Relaxed structures from a DFT study of these cases:
- a Ga vacancy with added H near the interface of Al2O3 on GaN(0001)
- a Ga vacancy near the interface of Al2O3 on GaN(0001)

They can include metastable forms and reference structures, such as a clean host or a free molecule. Learned potentials proposed many of the starting structures, and made any amorphous part.

A periodic cell (Al52Ga74H5N75O79, charge +3, net moment 1 μB), relaxed in r2SCAN:
285
Lattice="11.4785 0 0 -0.4415 11.47 0 -0.3313 -0.3754 23.6772" pbc="T T T"
N 7.876 5.492 0.036
N 0.813 10.086 0.033
N 8.759 2.45 0.102
N 2.542 4.005 0.087
N 10.97 4.786 0.143
N 6.559 0.169 0.246
N 0.354 1.693 0.189
N 4.767 6.262 0.177
N 6.979 8.552 0.16
N 3.928 9.361 0.216
N 1.704 7.059 0.25
N 10.056 7.832 0.276
N 9.176 10.898 0.259
Ga 5.182 1.481 0.684
Ga 2.173 2.195 0.707
Ga 7.373 3.734 0.674
Ga 2.562 10.627 0.748
Ga 10.489 3.007 0.779
Ga 4.328 4.469 0.759
Ga 1.241 5.247 0.815
Ga 9.587 6.009 0.809
Ga 6.573 6.751 0.784
Ga 3.495 7.57 0.834
Ga 0.354 8.35 0.82
Ga 10.982 11.341 0.786
Ga 8.321 0.728 0.856
Ga 8.704 9.093 0.879
Ga 5.691 9.828 0.851
N 5.198 1.453 2.674
N 2.124 2.216 2.676
N 10.509 2.981 2.73
N 7.403 3.735 2.676
N 4.318 4.504 2.72
N 6.538 6.803 2.745
N 0.353 8.328 2.749
N 2.548 10.637 2.709
N 10.963 11.388 2.731
N 8.303 0.698 2.788
N 1.234 5.273 2.75
N 9.614 6.023 2.756
N 3.442 7.578 2.769
N 8.729 9.11 2.807
N 5.654 9.868 2.789
Ga 3.439 0.951 3.337
Ga 5.647 3.229 3.335
Ga 6.523 0.198 3.379
Ga 0.365 1.708 3.35
Ga 8.734 2.493 3.372
Ga 2.556 3.994 3.36
Ga 10.946 4.763 3.387
Ga 7.843 5.509 3.362
Ga 4.768 6.292 3.364
Ga 1.673 7.056 3.393
Ga 10.059 7.814 3.385
Ga 6.967 8.585 3.417
Ga 3.868 9.374 3.378
Ga 0.795 10.105 3.362
Ga 9.199 10.895 3.402
N 6.533 0.203 5.347
N 3.42 0.959 5.311
N 0.361 1.709 5.323
N 8.741 2.481 5.34
N 5.636 3.243 5.303
N 2.541 4.014 5.324
N 10.937 4.764 5.35
N 7.832 5.532 5.32
N 4.75 6.328 5.326
N 1.657 7.06 5.334
N 10.037 7.82 5.329
N 0.771 10.081 5.294
N 6.958 8.624 5.375
N 3.836 9.399 5.354
N 9.222 10.901 5.376
Ga -0.02 -0.09 5.944
Ga 5.186 1.465 5.938
Ga 7.402 3.751 5.942
Ga 4.313 4.534 5.915
Ga 6.524 6.823 5.948
Ga 3.404 7.597 5.946
Ga 2.472 10.659 5.923
Ga 8.316 0.688 5.971
Ga 2.112 2.242 5.961
Ga 10.513 2.976 5.962
Ga 1.218 5.292 5.983
Ga 9.598 6.043 5.957
Ga 0.32 8.32 6.021
Ga 8.751 9.11 5.975
Ga 5.608 9.896 5.965
N 5.17 1.462 7.908
N 2.113 2.281 7.946
N 10.52 2.952 7.947
N 7.396 3.74 7.904
N 4.313 4.567 7.872
N 9.556 6.018 7.917
N 6.518 6.863 7.91
N 3.371 7.636 7.917
N 0.268 8.242 7.902
N 5.52 9.925 7.938
N 2.235 10.768 7.925
N 0.24 -0.109 7.953
N 8.379 0.643 7.952
N 1.205 5.283 7.971
N 8.754 9.132 7.95
Ga 6.532 0.219 8.533
Ga 8.733 2.467 8.521
Ga 5.614 3.27 8.483
Ga 2.571 4.056 8.522
Ga 10.887 4.783 8.537
Ga 7.807 5.543 8.529
Ga 4.732 6.368 8.468
Ga 1.595 7.129 8.535
Ga 10.065 7.799 8.542
Ga 6.942 8.675 8.497
Ga 3.699 9.43 8.534
Ga 3.405 1.022 8.577
Ga 0.392 1.743 8.62
N 0.938 10.697 8.607
Ga 9.351 10.856 8.588
N 5.586 3.294 10.422
N 4.729 6.386 10.407
N 6.974 8.733 10.45
N 6.472 0.283 10.494
N 8.707 2.489 10.473
N 2.581 4.045 10.5
N 10.839 4.798 10.538
N 7.758 5.559 10.509
N 3.758 9.45 10.508
N 3.356 0.994 10.564
N 0.335 1.72 10.643
N 1.65 7.096 10.582
N 9.999 7.769 10.554
N 9.286 10.921 10.577
Ga 7.344 3.751 11.032
Ga 1.193 5.256 10.975
Ga 6.473 6.916 11.008
Ga 5.61 9.965 11.042
Ga 8.251 0.715 11.137
Ga 10.421 3.015 11.114
Ga 4.353 4.616 11.054
Ga 3.44 7.63 11.097
Ga 8.761 9.148 11.114
Ga 5.155 1.57 11.154
Ga 2.105 2.321 11.209
Ga 9.461 6.014 11.259
Ga 0.206 8.044 11.319
Ga 2.631 10.751 11.282
Ga 11.235 0.122 11.525
O 0.718 10.038 11.528
H 0.86 9.845 12.473
H 8.362 0.595 12.671
O 1.011 5.118 12.81
O 6.531 7.413 12.778
O 7.252 3.386 12.857
O 4.691 4.754 12.923
O 3.843 7.562 12.901
O 5.343 10.039 12.882
O 4.835 1.85 12.956
O 1.779 2.566 13.035
O 9.125 8.965 12.974
O 10.323 3.005 13.063
O 8.989 6.153 13.151
O 2.552 10.944 13.25
O 0.205 7.914 13.282
O -0.047 0.104 13.54
Al 8.071 7.662 13.597
Al 5.552 3.292 13.743
Al 0.389 3.704 13.763
Al 5.289 8.376 13.817
Al 8.64 2.905 13.866
Al 4.002 6.089 13.896
Al 0.817 6.387 14.007
Al 4.245 10.906 13.977
Al 10.443 8.959 14.344
Al 1.144 11.216 14.368
Al 2.71 2.546 14.538
O 8.561 1.294 14.711
O -0.367 5.238 14.799
O 2.423 6.184 14.751
O 6.981 8.549 14.832
Al 10.119 0.433 14.927
Al 9.273 5.714 14.946
O 4.09 3.55 15.031
O 5.08 6.849 15.032
O 4.317 9.454 15.008
O 5.207 0.618 15.173
O 6.619 2.939 15.21
O 8.955 3.976 15.173
O 9.663 7.566 15.199
O 0.59 9.761 15.237
O 9.392 10.207 15.241
O 1.267 3.319 15.33
O 2.197 1.016 15.428
Al 6.921 1.156 15.575
O 7.509 5.876 15.681
Al 7.911 9.581 15.959
Al 6.488 7.259 16.137
O 10.809 1.354 16.279
Al 7.466 4.137 16.324
O 7.002 10.979 16.388
Al 2.425 6.496 16.506
Al -0.161 5.011 16.604
Al 0.977 2.033 16.656
O 2.553 8.252 16.748
Al 4.082 9.157 16.702
Al 4.355 3.963 16.76
O 0.74 6.452 16.827
Al 4.653 0.893 16.851
Al 0.967 9.141 16.917
O 9.716 5.754 17.004
O 7.946 8.226 17.095
Al 9.603 7.547 17.162
O 6.279 1.464 17.301
O 5.309 8.007 17.34
O 3.809 2.368 17.364
O 5.949 4.462 17.396
O 3.245 5.221 17.392
O 10.773 8.884 17.418
O -0.017 3.465 17.465
O 4.019 10.742 17.53
Al 9.862 2.33 17.693
O 8.607 3.613 17.701
Al 7.286 0.258 18.005
O 1.566 1.425 18.242
O 8.837 0.946 18.25
O 1.59 9.855 18.461
Al 9.09 5.113 18.678
O 9.755 7.271 19.019
Al 3.317 2.332 19.124
Al 5.091 7.652 19.075
Al 10.3 9.26 19.147
Al 5.91 4.619 19.244
O 6.002 10.8 19.244
Al 1.578 -0.048 19.256
O 2.131 3.711 19.328
O 8.707 10.084 19.328
O -0.581 10.979 19.299
O 10.591 2.141 19.368
Al 0.321 3.431 19.42
O 10.758 4.938 19.398
Al 2.937 5.332 19.391
O 4.662 5.988 19.406
O 1.698 6.652 19.415
O 3.777 8.807 19.402
Al 4.179 10.632 19.45
Al 9.913 0.471 19.599
O 3.477 0.571 19.615
O 4.828 3.26 19.699
O 7.587 5.122 19.666
Al 1.978 8.445 19.671
Al -0.174 6.653 19.814
O 6.521 8.063 19.929
Al 7.16 9.641 19.877
O 0.171 8.496 20.096
O 1.627 -0.301 21.139
O 9.3 0.625 21.311
O 6.764 2.095 21.307
O 0.532 3.587 21.311
O 3.054 5.133 21.306
O 4.036 10.599 21.356
O 3.375 2.28 21.488
O 5.833 4.781 21.501
O 10.797 6.293 21.541
O 2.086 8.641 21.482
Al 5.273 2.938 21.575
O 8.998 3.846 21.572
O 7.268 9.733 21.636
Al 3.197 0.44 21.704
Al 7.635 5.116 21.666
O 8.037 6.9 21.709
O 4.851 7.63 21.739
O 10.044 9.256 21.711
Al 0.505 9.572 21.774
Al 8.37 2.127 21.895
Al 2.234 3.646 21.89
Al 6.652 8.05 21.908
Al 10.628 4.508 21.957
Al 4.493 5.888 21.999
Al 9.644 7.516 22.128
Al 3.698 8.985 22.055
Al 8.786 10.484 22.117
H 0.007 1.308 22.844
H 6.262 -0.246 22.903
H 1.383 6.704 22.907
N 5.272 2.862 23.631
N 3.116 0.515 23.654

A periodic cell (Al52Ga74H5N75O79, charge +3, net moment 1 μB), relaxed in r2SCAN:
285
Lattice="11.4785 0 0 -0.4415 11.47 0 -0.3313 -0.3754 23.6772" pbc="T T T"
N 7.873 5.5 0.035
N 0.816 10.099 0.024
N 8.757 2.458 0.095
N 2.54 4.019 0.077
N 10.967 4.798 0.13
N 6.559 0.177 0.235
N 0.353 1.716 0.158
N 4.764 6.272 0.172
N 6.982 8.557 0.155
N 3.937 9.365 0.2
N 9.166 10.905 0.24
N 1.701 7.071 0.251
N 10.057 7.84 0.273
Ga 5.187 1.493 0.666
Ga 2.174 2.207 0.682
Ga 7.371 3.742 0.663
Ga 4.327 4.48 0.748
Ga 2.581 10.644 0.703
Ga 10.97 11.368 0.734
Ga 8.319 0.737 0.841
Ga 10.485 3.022 0.763
Ga 1.236 5.256 0.801
Ga 9.584 6.016 0.797
Ga 6.57 6.758 0.776
Ga 3.496 7.581 0.823
Ga 0.351 8.363 0.806
Ga 5.695 9.836 0.838
Ga 8.704 9.101 0.866
N 11.386 -0.039 2.68
N 5.211 1.471 2.658
N 2.123 2.233 2.656
N 10.504 3.001 2.718
N 7.404 3.746 2.668
N 4.316 4.52 2.714
N 1.227 5.29 2.745
N 6.53 6.815 2.742
N 2.583 10.67 2.659
N 8.303 0.707 2.778
N 9.61 6.038 2.751
N 3.432 7.593 2.767
N 0.355 8.368 2.756
N 8.731 9.119 2.803
N 5.657 9.878 2.781
Ga 0.814 10.185 3.218
Ga 3.455 0.983 3.309
Ga 0.363 1.736 3.33
Ga 5.648 3.245 3.326
Ga 2.556 4.007 3.343
Ga 7.834 5.518 3.349
Ga 6.524 0.21 3.371
Ga 8.731 2.502 3.364
Ga 10.939 4.776 3.381
Ga 4.76 6.306 3.363
Ga 1.664 7.073 3.376
Ga 10.057 7.826 3.365
Ga 6.965 8.595 3.413
Ga 3.871 9.39 3.361
Ga 9.198 10.907 3.384
N 0.864 10.327 5.153
N 6.532 0.208 5.339
N 3.453 1.016 5.281
N 0.362 1.729 5.305
N 8.737 2.482 5.333
N 5.635 3.261 5.294
N 2.549 4.011 5.31
N 7.79 5.523 5.31
N 4.725 6.347 5.327
N 1.641 7.042 5.334
N 9.982 7.782 5.321
N 3.83 9.408 5.342
N 10.926 4.772 5.352
N 6.955 8.628 5.373
H 0.847 9.337 5.35
N 9.225 10.893 5.364
Ga -0.052 -0.045 5.948
Ga 5.205 1.492 5.943
Ga 7.389 3.743 5.949
Ga 4.315 4.544 5.923
Ga 2.567 10.746 5.921
Ga 8.312 0.689 5.973
Ga 2.116 2.246 5.964
Ga 10.504 2.977 5.967
Ga 1.232 5.226 5.997
Ga 9.522 5.982 5.973
Ga 6.501 6.832 5.957
Ga 3.39 7.616 5.973
Ga 8.737 9.116 6
Ga 5.61 9.902 5.97
Ga 0.152 7.826 6.209
N 0.237 -0.109 7.918
N 8.371 0.643 7.946
N 5.162 1.466 7.905
N 2.109 2.28 7.939
N 10.514 2.953 7.941
N 7.388 3.739 7.905
N 4.305 4.571 7.873
N 9.541 6.017 7.93
N 6.508 6.865 7.912
N 3.354 7.643 7.93
N 5.511 9.928 7.935
N 2.241 10.778 7.886
N 1.201 5.285 7.977
N 0.241 8.194 7.971
N 8.748 9.126 7.961
Ga 6.521 0.223 8.549
Ga 8.726 2.465 8.534
Ga 5.605 3.271 8.5
Ga 2.566 4.053 8.544
Ga 4.724 6.37 8.487
Ga 6.927 8.678 8.519
Ga 3.4 1.026 8.606
Ga 0.386 1.745 8.634
Ga 10.879 4.778 8.565
Ga 7.79 5.54 8.555
Ga 1.611 7.117 8.631
Ga 10.02 7.792 8.646
Ga 3.693 9.438 8.564
N 0.941 10.71 8.552
Ga 9.331 10.856 8.614
N 5.575 3.291 10.431
N 4.722 6.389 10.417
N 6.456 0.288 10.501
N 8.699 2.489 10.475
N 2.564 4.056 10.507
N 10.835 4.792 10.549
N 7.765 5.565 10.523
N 6.957 8.736 10.461
N 3.732 9.462 10.521
N 3.333 0.964 10.569
N 0.32 1.702 10.627
N 1.63 7.128 10.631
N 10.026 7.792 10.611
N 9.265 10.925 10.579
Ga 7.339 3.751 11.043
Ga 1.176 5.283 11.008
Ga 6.469 6.915 11.028
Ga 8.247 0.711 11.148
Ga 10.423 2.993 11.125
Ga 4.341 4.615 11.068
Ga 3.436 7.642 11.121
Ga 8.748 9.155 11.142
Ga 5.579 9.972 11.056
Ga 5.115 1.559 11.167
Ga 2.09 2.309 11.197
Ga 9.481 6.032 11.287
Ga 2.488 10.7 11.31
Ga 0.251 8.234 11.404
Ga -0.169 0.025 11.491
O 0.683 10.1 11.457
H 8.317 0.6 12.681
O 1.015 5.098 12.83
O 6.545 7.4 12.794
O 7.248 3.383 12.862
O 4.697 4.771 12.927
O 3.856 7.559 12.915
O 5.366 10.022 12.898
O 4.779 1.9 12.956
O 1.768 2.551 13.016
O 9.115 8.967 12.994
O 10.32 3.008 13.064
O 8.99 6.141 13.164
O 2.591 10.948 13.249
O 0.176 7.875 13.322
O -0.065 0.117 13.549
Al 8.084 7.655 13.62
Al 5.545 3.306 13.746
Al 0.399 3.676 13.769
Al 5.304 8.362 13.829
Al 8.643 2.897 13.866
Al 3.996 6.089 13.911
Al 0.807 6.371 14.018
Al 4.243 10.871 13.979
Al 10.464 8.951 14.348
Al 1.135 11.155 14.289
Al 2.73 2.494 14.499
O 8.568 1.288 14.713
O -0.367 5.219 14.821
O 2.417 6.182 14.764
O 6.983 8.536 14.848
Al 10.136 0.421 14.911
O 4.081 3.547 15.021
Al 9.275 5.703 14.953
O 5.083 6.833 15.048
O 4.325 9.432 15.018
O 5.217 0.605 15.151
O 6.613 2.931 15.207
O 8.95 3.967 15.177
O 9.65 7.557 15.211
O 0.591 9.739 15.233
O 1.29 3.284 15.318
O 9.4 10.197 15.253
O 2.189 0.968 15.39
Al 6.927 1.145 15.561
O 7.513 5.868 15.696
Al 7.92 9.575 15.962
Al 6.491 7.252 16.148
O 10.807 1.345 16.281
Al 7.461 4.124 16.317
O 6.999 10.969 16.383
Al 2.417 6.49 16.515
Al 0.991 2.002 16.623
Al -0.167 5.004 16.618
Al 4.346 3.958 16.744
Al 4.081 9.147 16.707
Al 4.653 0.883 16.824
O 2.551 8.243 16.765
O 0.737 6.436 16.857
Al 0.97 9.15 16.908
O 9.711 5.746 17.032
O 7.947 8.229 17.114
Al 9.603 7.545 17.17
O 6.275 1.456 17.288
O 3.81 2.357 17.344
O 5.31 8.002 17.349
O 5.942 4.453 17.387
O 3.244 5.214 17.4
O 10.781 8.881 17.417
O -0.01 3.455 17.463
O 4.018 10.74 17.527
Al 9.871 2.307 17.673
O 8.603 3.585 17.696
Al 7.283 0.254 17.991
O 8.836 0.932 18.246
O 1.579 1.421 18.231
O 1.597 9.857 18.461
Al 9.082 5.066 18.672
O 9.769 7.303 19.035
Al 3.307 2.326 19.092
Al 5.093 7.648 19.077
Al 10.305 9.251 19.143
Al 1.576 -0.049 19.249
Al 5.902 4.612 19.224
O 6.005 10.794 19.236
O 2.129 3.705 19.335
O -0.578 10.976 19.295
O 10.591 2.132 19.36
Al 0.317 3.422 19.404
O 10.746 4.931 19.411
Al 2.936 5.328 19.382
O 4.663 5.985 19.411
O 1.699 6.652 19.421
O 3.783 8.808 19.411
O 8.716 10.084 19.351
Al 4.183 10.635 19.439
Al 9.912 0.463 19.593
O 3.481 0.577 19.622
O 4.819 3.258 19.688
O 7.581 5.109 19.66
Al 1.982 8.446 19.665
Al -0.172 6.656 19.808
O 6.527 8.053 19.928
Al 7.16 9.633 19.863
O 0.182 8.507 20.105
O 1.63 -0.296 21.135
O 9.297 0.63 21.307
O 6.756 2.095 21.309
O 0.529 3.578 21.308
O 3.051 5.138 21.302
O 4.045 10.605 21.35
O 3.384 2.289 21.498
O 5.83 4.779 21.504
O 10.806 6.298 21.542
O 2.093 8.643 21.482
Al 5.264 2.942 21.561
O 8.994 3.848 21.569
O 7.258 9.732 21.627
Al 3.206 0.45 21.677
Al 7.63 5.115 21.652
O 8.041 6.897 21.708
O 4.857 7.628 21.735
O 10.045 9.258 21.716
Al 0.508 9.573 21.756
Al 8.366 2.128 21.883
Al 2.233 3.649 21.873
Al 10.627 4.512 21.935
Al 6.655 8.048 21.897
Al 4.492 5.89 21.988
Al 3.709 8.988 22.034
Al 9.647 7.518 22.118
Al 8.777 10.482 22.093
H 0.007 1.351 22.814
H 6.262 -0.242 22.891
H 1.378 6.719 22.907
N 3.121 0.531 23.633
N 5.272 2.874 23.629

A periodic cell (Al52Ga74H5N75O79, charge +3, net moment 1 μB), relaxed in r2SCAN:
285
Lattice="11.4785 0 0 -0.4415 11.47 0 -0.3313 -0.3754 23.6772" pbc="T T T"
N 7.879 5.491 0.036
N 0.816 10.085 0.033
N 8.763 2.449 0.103
N 2.547 4.005 0.082
N 10.973 4.785 0.14
N 6.563 0.166 0.244
N 0.357 1.692 0.184
N 4.771 6.259 0.182
N 1.708 7.057 0.249
N 6.982 8.549 0.161
N 3.929 9.358 0.214
N 10.058 7.83 0.278
N 9.177 10.895 0.261
Ga 5.187 1.479 0.677
Ga 2.176 2.196 0.7
Ga 7.377 3.734 0.672
Ga 2.566 10.626 0.743
Ga 10.493 3.007 0.776
Ga 4.332 4.466 0.758
Ga 1.244 5.245 0.81
Ga 9.591 6.006 0.807
Ga 6.578 6.748 0.784
Ga 3.499 7.568 0.833
Ga 0.357 8.347 0.816
Ga 5.693 9.825 0.847
Ga 10.985 11.341 0.781
Ga 8.325 0.727 0.854
Ga 8.707 9.09 0.878
N 5.207 1.454 2.669
N 2.129 2.219 2.669
N 10.516 2.982 2.728
N 7.409 3.736 2.676
N 4.324 4.502 2.72
N 1.24 5.271 2.747
N 6.546 6.801 2.747
N 0.361 8.326 2.744
N 2.556 10.638 2.706
N 10.969 11.39 2.726
N 8.309 0.698 2.788
N 9.621 6.022 2.755
N 3.45 7.576 2.769
N 8.738 9.109 2.807
N 5.662 9.867 2.789
Ga 3.447 0.956 3.325
Ga 0.373 1.71 3.345
Ga 5.654 3.229 3.334
Ga 6.53 0.2 3.374
Ga 8.742 2.495 3.369
Ga 2.562 3.993 3.359
Ga 10.953 4.763 3.386
Ga 7.853 5.508 3.363
Ga 4.776 6.289 3.361
Ga 1.679 7.054 3.388
Ga 10.068 7.812 3.382
Ga 6.977 8.583 3.414
Ga 3.876 9.373 3.371
Ga 0.8 10.104 3.351
Ga 9.207 10.895 3.396
N 6.542 0.206 5.346
N 3.431 0.97 5.295
N 0.372 1.713 5.317
N 8.751 2.485 5.338
N 5.647 3.245 5.305
N 2.55 4.016 5.325
N 7.846 5.533 5.324
N 4.763 6.325 5.325
N 1.666 7.058 5.328
N 10.053 7.82 5.326
N 0.779 10.083 5.281
N 10.946 4.766 5.35
N 6.975 8.621 5.375
N 3.849 9.397 5.354
N 9.232 10.901 5.37
Ga -0.01 -0.086 5.936
Ga 5.191 1.469 5.935
Ga 7.412 3.753 5.944
Ga 4.322 4.532 5.918
Ga 6.536 6.819 5.947
Ga 3.412 7.588 5.936
Ga 5.627 9.894 5.943
Ga 2.481 10.672 5.889
Ga 8.332 0.693 5.96
Ga 2.121 2.244 5.964
Ga 10.524 2.978 5.961
Ga 1.226 5.293 5.983
Ga 9.612 6.048 5.964
Ga 0.335 8.322 6.016
Ga 8.772 9.11 5.973
N 0.258 -0.106 7.936
N 8.396 0.648 7.94
N 5.176 1.462 7.909
N 2.124 2.284 7.949
N 10.532 2.952 7.944
N 7.405 3.744 7.91
N 4.323 4.568 7.879
N 9.572 6.029 7.926
N 6.531 6.862 7.914
N 3.383 7.631 7.91
N 0.295 8.246 7.895
N 8.781 9.13 7.949
N 5.552 9.923 7.933
N 2.26 10.79 7.874
N 1.212 5.282 7.971
Ga 3.733 9.449 8.427
Ga 6.553 0.227 8.495
Ga 8.746 2.472 8.518
Ga 5.623 3.269 8.49
Ga 2.576 4.058 8.53
Ga 10.894 4.781 8.545
Ga 7.825 5.547 8.54
Ga 4.745 6.368 8.47
Ga 1.599 7.117 8.547
Ga 6.974 8.667 8.477
Ga 3.407 1.021 8.595
Ga 0.403 1.742 8.629
Ga 10.104 7.806 8.569
N 0.966 10.695 8.566
Ga 9.368 10.86 8.586
H 2.356 9.171 10.029
N 6.494 0.298 10.45
N 5.59 3.281 10.436
N 4.743 6.385 10.416
N 7.022 8.71 10.439
N 3.297 9.387 10.4
N 8.712 2.501 10.471
N 2.573 4.066 10.505
N 10.831 4.788 10.539
N 7.777 5.565 10.52
N 3.351 0.995 10.585
N 0.335 1.711 10.644
N 1.611 7.101 10.606
N 10.07 7.783 10.576
N 9.282 10.935 10.568
Ga 7.351 3.758 11.046
Ga 1.164 5.276 10.987
Ga 6.487 6.9 11.031
Ga 8.302 0.743 11.128
Ga 5.151 1.542 11.138
Ga 10.435 3.004 11.119
Ga 4.351 4.602 11.057
Ga 3.411 7.56 11.121
Ga 8.841 9.143 11.111
Ga 5.927 10.049 11.13
Ga 2.092 2.339 11.209
Ga 9.495 6.039 11.272
Ga 0.264 8.222 11.416
Ga 2.435 10.808 11.396
Ga 11.302 0.045 11.511
O 0.657 10.116 11.516
H 8.262 0.541 12.659
O 1.009 5.101 12.816
O 6.537 7.454 12.78
O 5.257 10.024 12.796
O 7.247 3.369 12.863
O 4.692 4.696 12.935
O 3.851 7.534 12.9
O 4.98 1.668 12.977
O 1.791 2.568 13.046
O 9.127 8.982 12.976
O 10.31 3.01 13.061
O 8.973 6.157 13.151
O 0.184 7.876 13.33
O 2.566 11.024 13.291
O -0.085 0.149 13.576
Al 8.085 7.68 13.619
Al 5.554 3.213 13.754
Al 0.372 3.699 13.765
Al 5.264 8.384 13.819
Al 8.638 2.902 13.874
Al 4.018 6.059 13.896
Al 4.268 11.036 13.928
Al 0.82 6.369 14.018
Al 10.463 8.961 14.346
Al 1.101 11.179 14.328
Al 2.643 2.521 14.589
O 8.551 1.288 14.704
O 2.44 6.149 14.742
O -0.379 5.23 14.795
O 6.969 8.574 14.835
Al 10.117 0.434 14.936
Al 9.269 5.715 14.945
O 4.076 3.472 15.028
O 5.075 6.862 15.027
O 4.343 9.523 14.96
O 5.225 0.632 15.227
O 6.619 2.936 15.228
O 8.943 3.979 15.176
O 9.624 7.574 15.19
O 0.573 9.741 15.239
O 9.391 10.204 15.254
O 2.118 0.992 15.441
O 1.223 3.318 15.351
Al 6.935 1.163 15.615
O 7.501 5.884 15.689
Al 7.913 9.589 15.971
Al 6.487 7.273 16.137
O 10.763 1.358 16.316
Al 7.463 4.146 16.331
O 7.015 10.99 16.419
Al 2.443 6.495 16.489
Al -0.149 5 16.594
Al 4.089 9.181 16.65
Al 0.94 2.005 16.673
O 2.568 8.258 16.711
Al 4.35 3.938 16.755
O 0.753 6.451 16.792
Al 4.666 0.891 16.892
Al 0.967 9.124 16.904
O 9.728 5.754 16.992
O 7.936 8.227 17.102
Al 9.591 7.542 17.154
O 6.287 1.473 17.344
O 5.299 8.026 17.326
O 3.802 2.356 17.383
O 5.939 4.456 17.391
O 3.247 5.209 17.377
O 10.773 8.862 17.421
O -0.022 3.466 17.485
O 4.022 10.731 17.539
Al 9.846 2.341 17.719
O 8.602 3.631 17.711
Al 7.287 0.259 18.039
O 8.825 0.96 18.293
O 1.554 1.424 18.262
O 1.584 9.839 18.455
Al 9.095 5.144 18.682
O 9.738 7.238 19.015
Al 3.316 2.329 19.145
Al 5.084 7.654 19.059
Al 10.301 9.26 19.139
Al 5.909 4.619 19.236
Al 1.579 -0.059 19.255
O 2.134 3.713 19.335
O 8.707 10.074 19.327
O 5.999 10.786 19.26
O -0.582 10.973 19.298
O 10.591 2.142 19.388
Al 0.324 3.428 19.421
O 10.757 4.933 19.412
Al 2.937 5.331 19.386
O 4.66 5.988 19.393
O 1.693 6.648 19.403
O 3.769 8.796 19.42
Al 4.177 10.615 19.454
Al 9.92 0.473 19.613
O 3.478 0.559 19.615
O 4.833 3.259 19.705
O 7.583 5.125 19.668
Al 1.97 8.438 19.67
Al -0.178 6.646 19.815
O 6.512 8.052 19.926
Al 7.162 9.624 19.876
O 0.16 8.485 20.091
O 1.626 -0.31 21.138
O 9.303 0.618 21.322
O 6.767 2.088 21.311
O 0.535 3.584 21.315
O 3.056 5.136 21.304
O 4.032 10.592 21.36
O 3.37 2.275 21.475
O 5.833 4.78 21.506
O 10.799 6.293 21.545
O 2.076 8.63 21.484
Al 5.279 2.938 21.572
O 8.997 3.844 21.574
O 7.272 9.721 21.634
Al 3.197 0.434 21.7
Al 7.635 5.115 21.659
O 8.039 6.898 21.709
O 4.851 7.624 21.746
O 10.047 9.254 21.717
Al 0.501 9.567 21.776
Al 8.374 2.124 21.895
Al 2.236 3.647 21.884
Al 6.649 8.043 21.908
Al 10.628 4.507 21.95
Al 4.494 5.885 22.003
Al 3.693 8.976 22.049
Al 9.644 7.513 22.13
Al 8.785 10.477 22.119
H 0.008 1.309 22.839
H 6.267 -0.249 22.9
H 1.389 6.703 22.906
N 5.274 2.861 23.629
N 3.119 0.514 23.65
